DFT results

r2SCAN+SOC run on Mg₃Pd [P6₃/mmc], r2SCAN structure finished: (ρ₀λ)_a, constant mean free path = 10.3 ×10⁻¹⁶ Ω m², (ρ₀λ)_c, constant mean free path = 9.45 ×10⁻¹⁶ Ω m², ρλ product (constant mean free path, from the direction-averaged conductivity) = 9.99 ×10⁻¹⁶ Ω m²
ωB97X-D3(BJ) run on the product complex of the gas-phase ligand exchange Ru(acac)2(CO)2 + SiH2Cl2 → Ru(acac)Cl(CO)2 + SiH2ClOC(CH3)(CHC(CH3)(O)), singlet; acac: acetylacetonate finished: Si–O separation for the bond created by the reaction = 1.72 Å, MBO(Si–O) for the bond formed during the reaction = 1.59
optB88-vdW//rev-vdW-DF2 run on CH₃CH₂CH₂CH₃* dissociation to CH₃CH₂CH₂CH₂* + H* on the TiN(100) surface exposing both N and Ti (remark: the same calculation in rev-vdW-DF2 missed its lab check) finished: reaction barrier measured from the adsorbed reactant = 1.56 eV, transition-state energy relative to the gas-phase reactant = 1.01 eV
HSE06 + Boltzmann transport with a constant mean free path run on Y2Au2Sn [P42/mnm], r2SCAN structure (remark: the same calculation in r2SCAN missed its lab check; so anisotropic that a polycrystal's value can lie far from the mean) finished: ordinary Hall coefficient for B ∥ a and ωcτ ≪ 1 at 295 K (RH < 0 for electrons) = -6.97 ×10⁻¹⁰ m³/C, RH (ordinary, B → 0, B ∥ c, T = 295 K, negative if electron-like) = 4.53 ×10⁻¹⁰ m³/C, direction-averaged ordinary low-field Hall coefficient RH at 295 K (negative for electrons) = -3.13 ×10⁻¹⁰ m³/C
r²SCAN run on amorphous In-Zn oxide (In:Zn = 1:3), O atom (bonded to 1 In and 2 Zn; to 1 In and 3 Zn without the defect; 3.54 Å from the defect) at interstitial H (charge -1; as a hydroxyl; nearest metals Zn at 2.4 Å, Zn at 2.5 Å, Zn at 2.6 Å, Zn at 2.6 Å and Zn at 2.7 Å) (remark: not checked against measurements; a learned potential made the glass; it may ionize in a larger cell; metals trap two of the electrons, and in HSE06 such forms are almost never as stable as charge +1; without the cell's charged background, about 0.2 eV higher per unit of positive charge; with the core hole its sign may differ) finished: O 1s binding energy shift in the initial-state approximation, relative to the O mean in the pristine film = -0.06 eV, initial-state contribution to the O 1s binding energy shift, referenced to the same atom with no defect present = -0.32 eV
ωB97M-V//ωB97X-D3(BJ) run on gas-phase dissociation BMe2(AsH3)⁻ (rearranged) → BMe(AsH3)⁻ + CH3 (remark: not checked against measurements) finished: energy of dissociation at 0 K = 7.06 eV
r2SCAN on r2SCAN+rVV10 geometries run on hydroxylated (1̄11) face of monoclinic-phase HfO₂ bearing 2.3 terminal and 2.3 bridging OH groups per square nanometer, O atom (in C6H15O3Si; bonded to C and Si, and to Hf of the surface; one of 2 alike) of the adsorbed product of the step O-H* + Si(OEt)4 → O-Si(OEt)3* + EtOH, coverage 0.76 per nm² (remark: the product may have lower forms) finished: Bader charge on O in the ground state = -1.38 e, net Bader charge of the core-ionized oxygen atom, core-hole charge included = -0.81 e, Bader electrons gained by the adsorbate upon core-hole creation (overestimates the charge transfer) = 0.19, CLS_max − CLS_min for O 1s over like atoms (initial state) = 0.25 eV
LAK on r2SCAN geometries run on indium gallium oxide (amorphous, 3 In per 1 Ga), In atom (with a share of the trapped electrons; neighbours O at 2.10, 2.14, 2.19, 2.21 and 2.32 Å; nearest metal In at 3.00 Å; 2.23 Å from the defect) at an O vacancy (charge 0; the missing O was bonded to 3 In; nearest metals In at 1.8 Å, In at 2.2 Å, In at 2.3 Å, In at 2.8 Å and Ga at 3.8 Å) (remark: such values missed their lab check, which had only other elements; a learned potential made the glass) finished: ¹¹⁵In nuclear quadrupole coupling constant (C_Q) = -159 MHz, EFG tensor asymmetry = 0.51